Computed values

With PBEsol, we obtain for WS2: monolayer WS2 with 3 S removed, structure d1039d an energy from the start of 2.18 eV.
With PBEsol, we obtain for SiO2: α-quartz with 1 N and 1 O added, structure 4f3575 an energy from the start of -0.45 eV.
Calculations on Si: silicon with 3 N added, in charge state +1, structure 5374b4 with PBEsol yield an energy from the start of -0.79 eV.
With PBEsol, we obtain for HfO2: polar orthorhombic HfO2 with 1 N, 1 Ti and 1 H added, and 1 Hf and 2 O removed, in charge state +2, structure 1f8fb3 an energy from the start of -0.82 eV.
With r2SCAN meta-GGA, we obtain for Al2O3: the α-Al2O3(0001) surface with 2 F, 2 O and 2 H added, structure 7d326b an energy from the start of -1.33 eV.
Calculations on ZrO2: monoclinic ZrO2 with 2 C and 1 Y added, and 1 Zr removed, in charge state −1, structure 57606f with PBEsol yield an energy from the start of -3.43 eV.
With PBEsol, we obtain for MoS2: monolayer MoS2 with 2 Ni and 1 Re added, and 1 Mo and 1 S removed, structure 61f67a an energy from the start of -0.29 eV.
With PBEsol, we obtain for AlN: AlN with 1 C and 3 O added, and 1 Al and 2 N removed, in charge state −1, structure 5e7e69 an energy from the start of -0.39 eV.
Calculations on BN: monolayer hexagonal BN with 3 C added and 2 N removed, structure 0afe86 with PBEsol yield an energy from the start of -3.91 eV.
Calculations on SiC: 4H-SiC with 3 O added, structure 51ecd9 with PBEsol yield an energy from the start of -0.08 eV.
Calculations on InP: the InP(110) surface with 2 O and 2 H added, and 3 In removed, structure 6429f4 with PBEsol yield an energy from the start of 0.10 eV.
Calculations on Ge: the Ge(001) surface with 1 Cl, 1 Ge, 1 S and 2 H added, structure eb63f7 with PBEsol yield an energy from the start of -2.49 eV.
With PBEsol, we obtain for GaN: GaN with 2 N and 2 H added, in charge state +2, structure 9c7de8 an energy from the start of -3.18 eV.
With PBEsol, we obtain for GaAs: GaAs with 3 As removed, in charge state −1, structure c8ab58 an energy from the start of -0.86 eV.
Calculations on Cu: the Cu(111) surface with 1 Cl, 2 O and 1 H added, structure f6fb2f with r2SCAN meta-GGA yield an energy from the start of -1.09 eV.
Calculations on Ru: the Ru(0001) surface with 1 C and 3 O added, structure 1c3e4f with PBEsol yield an energy from the start of -0.41 eV.